DFT results

Compound	Space group	System	Method	Average nearest-neighbor distance [Å]	Film thickness (nucleus to nucleus) [Å]	Minimum atomic pair distance r_min [Å]
Ni2Rh3(100) surface	No. 12	7.5 Å film	GGA-PBE	2.538	6.493	2.512
AuGeY(11-20) surface	No. 186	4.4 Å film	GGA-PBEsol	2.743	2.526	2.667
C2SiTa(10-10) surface	No. 186	8.4 Å film	GGA-PBE	1.920	7.615	1.805
AsCuSiZr(100) surface	No. 129	3.6 Å film	GGA-PBEsol	2.452	2.925	2.359
P2Pd(100) surface	No. 15	8.8 Å film	r²SCAN	2.234	5.977	2.199
PbMgO2	P4/nmm	(100) surface, 8.0 Å film	GGA-PBE	2.073	7.114	1.867
rock-salt NZr(001) surface	-	6.9 Å film	GGA-PBE	2.233	4.741	2.161
Al2GeO7Si(010) surface	No. 8	7.8 Å film	GGA-PBEsol	1.722	6.897	1.600